Calculated properties

G0W0 from r2SCAN + r2SCAN relaxation energies gives Sb on P's site in InAl3P4 in P-43m (an ordered alloy) (remark: the host's gap may be too narrow; not converged with the cell's size; not checked against measurements) an ε(+1/0) − Ev of 0.09 eV.